DFT results

| crystal | case | method | remark | result |
|---|---|---|---|---|
| pristine W(110) | reaction MoF6 → MoF5* + F* at a full inhibitor layer of acetylacetone (enol) (bound by Hacac → C5H7O2* + ½ H2; 2.7 per nm²), A = 1.48 nm² per cell | optB88-vdW//r2SCAN+rVV10 | not checked against measurements; the inhibitors move aside, over an unknown barrier; the top may be a constrained point on the way into the layer | apparent activation energy relative to the separated reactants -0.62 eV; TS energy on the inhibited surface relative to that on the uninhibited surface, each at its best site 2.08 eV |
| a-HfO2 with an OH site density of 6.7 sites/nm² | reaction O-H* + HfCl4 → O-HfCl3* + HCl at a full inhibitor layer of ethanethiol (bound by EtSH + OH* → C2H5S* + H2O; 3.3 per nm²), A = 1.19 nm² per cell | rev-vdW-DF2//r2SCAN+rVV10 | not checked against measurements; from a constrained structure, not a true saddle; one patch of a glass that a learned potential made | apparent activation energy relative to the separated reactants -0.56 eV; surface reaction barrier starting from the adsorbed state 0.58 eV; TS energy on the inhibited surface relative to that on the uninhibited surface, each at its best site 0.75 eV |
| pristine Ru(0001) | reaction Hf(NEtMe)4 → Hf(NEtMe)3* + NEtMe* (Hf(NEtMe)4 = tetrakis(ethylmethylamido)hafnium) at a full inhibitor layer of acetylacetone (enol) (bound by Hacac → C5H7O2* + ½ H2; 2.5 per nm²), less one molecule per cell,, A = 1.57 nm² per cell | optB88-vdW//r2SCAN+rVV10 | not checked against measurements; from a constrained structure, not a true saddle | apparent activation energy relative to the separated reactants -0.07 eV; surface reaction barrier starting from the adsorbed state 1.39 eV; TS energy on the inhibited surface relative to that on the uninhibited surface, each at its best site 2.24 eV |
| a-Al2O3 with an OH site density of 7.2 sites/nm² | reaction O-H* + Hf(OtBu)4 → O-Hf(OtBu)3* + tBuOH (Hf(OtBu)4 = tetrakis(tert-butoxo)hafnium), A = 2.22 nm² per cell | rev-vdW-DF2//r2SCAN+rVV10 | r2SCAN+rVV10 missed its lab check on barriers; an approximate top, which may be no true saddle; one patch of a glass that a learned potential made; other bonds change too; the slab has a lower form | apparent activation energy relative to the separated reactants -1.50 eV |
| methyl-functionalized amorphous SiO2 (model of SiOCH) with 2.8 Si-CH3/nm² and 1.4 OH/nm² | reaction O-H* + Ru(EtCp)2 → O-Ru(EtCp)* + EtCpH (Ru(EtCp)2 = bis(ethylcyclopentadienyl)ruthenium) at a full inhibitor layer of tris(dimethylamino)(methyl)silane (bound by SiMe(NMe2)3 + H* → SiC5H15N2* + C2H7N; 0.7 per nm²), A = 1.45 nm² per cell | HSE06-D3(BJ)//r2SCAN+rVV10 | not checked against measurements; one patch of a glass that a learned potential made; the slab may have a lower form | apparent activation energy relative to the separated reactants 1.86 eV; surface reaction barrier starting from the adsorbed state 2.65 eV; TS energy on the inhibited surface relative to that on the uninhibited surface, each at its best site 0.62 eV; reaction energy from the separated reactants to the adsorbed products 1.17 eV; overall reaction energy, separated reactants to separated products 2.47 eV |
| pristine Cu(111) | reaction HfCl4 → HfCl3* + Cl* at a full inhibitor layer of hexafluoroacetylacetone (enol) (bound by Hhfac → C5HO2F6* + ½ H2; 2.7 per nm²), less one molecule per cell,, A = 1.48 nm² per cell | r2SCAN+rVV10 | not checked against measurements; the inhibitors move aside, over an unknown barrier | apparent activation energy relative to the separated reactants -1.02 eV; surface reaction barrier starting from the adsorbed state 0.22 eV; TS energy on the inhibited surface relative to that on the uninhibited surface, each at its best site 0.09 eV; reaction energy from the separated reactants to the adsorbed products -1.15 eV |
| NH2/NH-terminated amorphous Si3N4 (4.3 NH2/nm², 4.3 NH/nm²) | reaction [CHO2]* + MoCl5 → Cl* + [CHO2]MoCl4 at a full inhibitor layer of HCOOH (bound by HCOOH + NH2* → CHO2* + NH3; 4.3 per nm²), less one molecule per cell,, A = 1.16 nm² per cell | HSE06-D3(BJ)//r2SCAN+rVV10 | not checked against measurements; an unconfirmed saddle; its edge-sharing tetrahedra may be unusually reactive; one patch of a glass that a learned potential made; the slab has a lower form | apparent activation energy relative to the separated reactants 0.46 eV; surface reaction barrier starting from the adsorbed state 1.81 eV |
| bare Mo(110) | reaction Mo(PhEt)2 → C16H19Mo* + H* (by C-H scission; Mo(PhEt)2 = bis(ethylbenzene)molybdenum) at a full inhibitor layer of butylphosphonic acid (bound by BuPO3H2 → PC4H10O3* + ½ H2; 5.9 per nm²), 1.54 nm² cell | r2SCAN+rVV10 | not checked against measurements; from a constrained structure, not a true saddle; the inhibitors move aside, over an unknown barrier | apparent activation energy relative to the separated reactants 10.49 eV; surface reaction barrier starting from the adsorbed state 11.01 eV; TS energy on the inhibited surface relative to that on the uninhibited surface, each at its best site 14.02 eV |